First-principles data

reaction Co(iPr-amd)* → Co* + iPr-amd* on Co/Si-terminated CoSi(100), iPr-amd: N,N'-diisopropylacetamidinate
functional: harmonic transition-state theory on r2SCAN+rVV10//rev-vdW-DF2
remark: the same calculation in rev-vdW-DF2 missed its lab check on barriers; the energy of spin polarization is rev-vdW-DF2's; may be too high, as its change with spin is borrowed; DFT didn't follow the whole path; the slab's lower magnetic state isn't used
base-10 logarithm of the forward reaction rate constant in s⁻¹ at 200 °C: -4.0
base-10 logarithm of the forward reaction rate constant in s⁻¹ at 300 °C: -1.0
base-10 logarithm of the forward reaction rate constant in s⁻¹ at 400 °C: 1.2
lg(k_rev/s⁻¹) at 300 °C, site-normalised, unit coverages: 3.4

reaction TiBr4* + Si* → TiBr3* + SiBr* on Si-terminated TiSi(210) (axes b < c < a)
functional: harmonic transition-state theory on rev-vdW-DF2
remark: this method missed its lab check on barriers
log10 of the forward rate constant in s⁻¹ at 200 °C, per site at unit coverages: 6.0
log10 of the forward rate constant in s⁻¹ at 300 °C, per site at unit coverages: 7.1
log10 of the forward rate constant in s⁻¹ at 400 °C, per site at unit coverages: 7.8
lg(k_rev/s⁻¹) at 300 °C, site-normalised, unit coverages: 6.8

the reaction SiH2* → SiH* + H* on Ru(10-11)
functional: harmonic transition-state theory on rev-vdW-DF2
remark: this method missed its lab check on barriers
base-10 logarithm of the forward reaction rate constant in s⁻¹ at 200 °C: 13.0
base-10 logarithm of the forward reaction rate constant in s⁻¹ at 300 °C: 13.1
base-10 logarithm of the forward reaction rate constant in s⁻¹ at 400 °C: 13.1
lg(k_rev/s⁻¹) at 300 °C, site-normalised, unit coverages: 5.6

the reaction COH* → OH* + C* on Si-terminated hexagonal MoSi2(10-11)
functional: harmonic transition-state theory on rev-vdW-DF2
remark: this method missed its lab check on barriers
base-10 logarithm of the forward reaction rate constant in s⁻¹ at 200 °C: 5.4
base-10 logarithm of the forward reaction rate constant in s⁻¹ at 300 °C: 6.7
base-10 logarithm of the forward reaction rate constant in s⁻¹ at 400 °C: 7.5
lg(k_rev/s⁻¹) at 300 °C, site-normalised, unit coverages: -6.1

surface reaction Al(acac)Cl(ads) → AlCl(ads) + acac(ads) on the Al/Rh termination of RhAl(110), acac: acetylacetonate
functional: harmonic transition-state theory on optB88-vdW//rev-vdW-DF2
remark: the same calculation in rev-vdW-DF2 missed its lab check on barriers; no saddle was found on the path
base-10 logarithm of the forward reaction rate constant in s⁻¹ at 200 °C: 4.1
base-10 logarithm of the forward reaction rate constant in s⁻¹ at 300 °C: 6.0
base-10 logarithm of the forward reaction rate constant in s⁻¹ at 400 °C: 7.3
lg(k_rev/s⁻¹) at 300 °C, site-normalised, unit coverages: 13.1

CH3CCH2(ads) → CH2CCH2(ads) + H(ads) on Si-terminated tetragonal WSi2(112)
functional: harmonic transition-state theory on RPBE//rev-vdW-DF2
base-10 logarithm of the forward reaction rate constant in s⁻¹ at 200 °C: -3.4
base-10 logarithm of the forward reaction rate constant in s⁻¹ at 300 °C: -0.9
base-10 logarithm of the forward reaction rate constant in s⁻¹ at 400 °C: 0.9
lg(k_rev/s⁻¹) at 300 °C, site-normalised, unit coverages: 1.4

CHNH2* → NH2* + CH* on Co(0001)
functional: harmonic transition-state theory on RPBE//rev-vdW-DF2
base-10 logarithm of the forward reaction rate constant in s⁻¹ at 200 °C: 5.8
base-10 logarithm of the forward reaction rate constant in s⁻¹ at 300 °C: 7.1
base-10 logarithm of the forward reaction rate constant in s⁻¹ at 400 °C: 8.1
lg(k_rev/s⁻¹) at 300 °C, site-normalised, unit coverages: 2.4

BN* → B* + N* on Si-terminated CoSi2(111)
functional: harmonic transition-state theory on optB88-vdW//rev-vdW-DF2
remark: the same calculation in rev-vdW-DF2 missed its lab check on barriers; the saddle has no imaginary mode on a rigid slab
base-10 logarithm of the forward reaction rate constant in s⁻¹ at 200 °C: -7.7
base-10 logarithm of the forward reaction rate constant in s⁻¹ at 300 °C: -4.1
base-10 logarithm of the forward reaction rate constant in s⁻¹ at 400 °C: -1.6

reaction TiBr4* + SiCl3* → TiBr3* + SiBrCl3* on Si/Ti-terminated C54-TiSi2(131) (axes a < b < c)
functional: harmonic transition-state theory on rev-vdW-DF2
remark: this method missed its lab check on barriers; close to its periodic image, so may depend on the cell's size; further bonds break past the saddle
log10 of the forward rate constant in s⁻¹ at 200 °C, per site at unit coverages: -4.4
log10 of the forward rate constant in s⁻¹ at 300 °C, per site at unit coverages: -1.1
log10 of the forward rate constant in s⁻¹ at 400 °C, per site at unit coverages: 1.1
lg(k_rev/s⁻¹) at 300 °C, site-normalised, unit coverages: 13.1

reaction Ti(CH3CH(CH3)O)(NH)* → Ti(CH3CH(CH3)OH)N* on N/Ti-terminated TiN(100)
functional: harmonic transition-state theory on r2SCAN+rVV10//rev-vdW-DF2
remark: the same calculation in rev-vdW-DF2 missed its lab check on barriers
base-10 logarithm of the forward reaction rate constant in s⁻¹ at 200 °C: -12.6
base-10 logarithm of the forward reaction rate constant in s⁻¹ at 300 °C: -8.1
base-10 logarithm of the forward reaction rate constant in s⁻¹ at 400 °C: -5.0
300 °C reverse rate constant, log10(k/s⁻¹): 11.1

Si3H8(ads) → SiH3SiHSiH3(ads) + H(ads) on Si-terminated RhSi(011) (MnP type, axes b < a < c)
functional: harmonic transition-state theory on RPBE//rev-vdW-DF2
remark: it probably has a faster way to split; the reactant is unbound in this method, so this means little
base-10 logarithm of the forward reaction rate constant in s⁻¹ at 200 °C: 9.3
base-10 logarithm of the forward reaction rate constant in s⁻¹ at 300 °C: 10.4
base-10 logarithm of the forward reaction rate constant in s⁻¹ at 400 °C: 11.2

the reaction SiCl2I2* → SiClI2* + Cl* on Si-terminated NbSi2(10-12)
functional: harmonic transition-state theory on optB88-vdW//rev-vdW-DF2
remark: the same calculation in rev-vdW-DF2 missed its lab check on barriers; only an estimate, as no saddle converged
base-10 logarithm of the forward reaction rate constant in s⁻¹ at 200 °C: 9.9
base-10 logarithm of the forward reaction rate constant in s⁻¹ at 300 °C: 10.3
base-10 logarithm of the forward reaction rate constant in s⁻¹ at 400 °C: 10.6
lg(k_rev/s⁻¹) at 300 °C, site-normalised, unit coverages: -1.6
base-10 logarithm of the reactive sticking coefficient at 300 °C: -0.8

the reaction Al(hfac)I* → AlI* + hfac* on Al-terminated θ-CuAl2(001), hfac: hexafluoroacetylacetonate
functional: harmonic transition-state theory on optB88-vdW//rev-vdW-DF2
remark: the same calculation in rev-vdW-DF2 missed its lab check on barriers; the saddle has no imaginary mode on a rigid slab
base-10 logarithm of the forward reaction rate constant in s⁻¹ at 200 °C: 5.0
base-10 logarithm of the forward reaction rate constant in s⁻¹ at 300 °C: 6.5
base-10 logarithm of the forward reaction rate constant in s⁻¹ at 400 °C: 7.6

Ti(N(CH3)2)3* → Ti(N(CH3)2)2* + N(CH3)2* on the Al-terminated Al3Ti(110) surface
functional: harmonic transition-state theory on RPBE//rev-vdW-DF2
remark: the program warned about an electronic state
base-10 logarithm of the forward reaction rate constant in s⁻¹ at 200 °C: 0.4
base-10 logarithm of the forward reaction rate constant in s⁻¹ at 300 °C: 2.5
base-10 logarithm of the forward reaction rate constant in s⁻¹ at 400 °C: 3.9
lg(k_rev/s⁻¹) at 300 °C, site-normalised, unit coverages: -0.5

surface reaction MoNCl3(ads) → MoNCl2(ads) + Cl(ads) on the Mo/N-terminated (001) plane of β-Mo2N
functional: harmonic transition-state theory on optB88-vdW//rev-vdW-DF2
remark: the same calculation in rev-vdW-DF2 missed its lab check on barriers
base-10 logarithm of the forward reaction rate constant in s⁻¹ at 200 °C: 11.0
base-10 logarithm of the forward reaction rate constant in s⁻¹ at 300 °C: 11.3
base-10 logarithm of the forward reaction rate constant in s⁻¹ at 400 °C: 11.6
lg(k_rev/s⁻¹) at 300 °C, site-normalised, unit coverages: 12.0

CH2C(NH2)NH2(a) → CH2C(NH)NH2(a) + H(a) on NiSi(111)-Ni/Si
functional: harmonic transition-state theory on r2SCAN+rVV10//rev-vdW-DF2
remark: the same calculation in rev-vdW-DF2 missed its lab check on barriers; the surface itself rearranges
base-10 logarithm of the forward reaction rate constant in s⁻¹ at 200 °C: 6.8
base-10 logarithm of the forward reaction rate constant in s⁻¹ at 300 °C: 7.9
base-10 logarithm of the forward reaction rate constant in s⁻¹ at 400 °C: 8.6
lg(k_rev/s⁻¹) at 300 °C, site-normalised, unit coverages: 1.9
base-10 logarithm of the reactive sticking coefficient at 300 °C: 0.0

the reaction Ta(CH3)2Cl* → Ta(CH3)2* + Cl* on Si-terminated TaSi2(10-12)
functional: harmonic transition-state theory on r2SCAN+rVV10//rev-vdW-DF2
remark: the same calculation in rev-vdW-DF2 missed its lab check on barriers; the surface itself rearranges
base-10 logarithm of the forward reaction rate constant in s⁻¹ at 200 °C: 5.3
base-10 logarithm of the forward reaction rate constant in s⁻¹ at 300 °C: 6.7
base-10 logarithm of the forward reaction rate constant in s⁻¹ at 400 °C: 7.7

loss of one Cl atom from adsorbed SiH2Cl2 to the Cu(111) surface, leaving SiH2Cl* and Cl*
functional: harmonic transition-state theory on optB88-vdW//rev-vdW-DF2
remark: the same calculation in rev-vdW-DF2 missed its lab check on barriers
base-10 logarithm of the forward reaction rate constant in s⁻¹ at 200 °C: 8.3
base-10 logarithm of the forward reaction rate constant in s⁻¹ at 300 °C: 9.1
base-10 logarithm of the forward reaction rate constant in s⁻¹ at 400 °C: 9.6
lg(k_rev/s⁻¹) at 300 °C, site-normalised, unit coverages: 4.7
base-10 logarithm of the reactive sticking coefficient at 300 °C: -4.2

the reaction SiCl3CH3* → CH3* + SiCl3* on Si-terminated PtSi(011) (axes b < a < c)
functional: harmonic transition-state theory on RPBE//rev-vdW-DF2
remark: the reactant is unbound in this method, so this means little
base-10 logarithm of the forward reaction rate constant in s⁻¹ at 200 °C: -7.5
base-10 logarithm of the forward reaction rate constant in s⁻¹ at 300 °C: -4.1
base-10 logarithm of the forward reaction rate constant in s⁻¹ at 400 °C: -1.7

the reaction CHNH* → CH* + NH* on Si-terminated IrSi(011) (axes b < a < c)
functional: harmonic transition-state theory on optB88-vdW//rev-vdW-DF2
remark: the same calculation in rev-vdW-DF2 missed its lab check on barriers
base-10 logarithm of the forward reaction rate constant in s⁻¹ at 200 °C: -4.7
base-10 logarithm of the forward reaction rate constant in s⁻¹ at 300 °C: -1.6
base-10 logarithm of the forward reaction rate constant in s⁻¹ at 400 °C: 0.6
lg(k_rev/s⁻¹) at 300 °C, site-normalised, unit coverages: 11.3

cleavage of hydrogen from surface-bound CH3CH2C, with CH3CHC and H both staying adsorbed, on RuAl(100) terminated by aluminum
functional: harmonic transition-state theory on r2SCAN+rVV10//rev-vdW-DF2
remark: the same calculation in rev-vdW-DF2 missed its lab check on barriers
base-10 logarithm of the forward reaction rate constant in s⁻¹ at 200 °C: 7.2
base-10 logarithm of the forward reaction rate constant in s⁻¹ at 300 °C: 8.2
base-10 logarithm of the forward reaction rate constant in s⁻¹ at 400 °C: 8.9
lg(k_rev/s⁻¹) at 300 °C, site-normalised, unit coverages: 8.3

reaction Mo((CH3)3CN)2(N(CH3)2)2* + O* → Mo((CH3)3CN)2(CH3NCH2)(N(CH3)2)* + OH* on Mo(111)
functional: harmonic transition-state theory on rev-vdW-DF2
remark: this method missed its lab check on barriers
log10 of the forward rate constant in s⁻¹ at 200 °C, per site at unit coverages: 7.2
log10 of the forward rate constant in s⁻¹ at 300 °C, per site at unit coverages: 8.1
log10 of the forward rate constant in s⁻¹ at 400 °C, per site at unit coverages: 8.8
lg(k_rev/s⁻¹) at 300 °C, site-normalised, unit coverages: 5.5

reaction AlH2(hfac)* → AlH(hfac)* + H* on Rh(111), hfac: hexafluoroacetylacetonate
functional: harmonic transition-state theory on rev-vdW-DF2
remark: this method missed its lab check on barriers; the barrier may be too low, as DFT didn't follow the whole path
base-10 logarithm of the forward reaction rate constant in s⁻¹ at 200 °C: 12.8
base-10 logarithm of the forward reaction rate constant in s⁻¹ at 300 °C: 12.8
base-10 logarithm of the forward reaction rate constant in s⁻¹ at 400 °C: 12.8
lg(k_rev/s⁻¹) at 300 °C, site-normalised, unit coverages: 6.1
base-10 logarithm of the reactive sticking coefficient at 300 °C: 0.0

breakdown of H2 already adsorbed on mixed aluminum/nickel-terminated NiAl(110) into 2 adsorbed hydrogen atoms
functional: harmonic transition-state theory on r2SCAN+rVV10//rev-vdW-DF2
remark: the same calculation in rev-vdW-DF2 missed its lab check on barriers; DFT didn't follow the whole path
base-10 logarithm of the forward reaction rate constant in s⁻¹ at 200 °C: 10.9
base-10 logarithm of the forward reaction rate constant in s⁻¹ at 300 °C: 10.8
base-10 logarithm of the forward reaction rate constant in s⁻¹ at 400 °C: 10.7
lg(k_rev/s⁻¹) at 300 °C, site-normalised, unit coverages: 6.1
base-10 logarithm of the reactive sticking coefficient at 300 °C: -1.0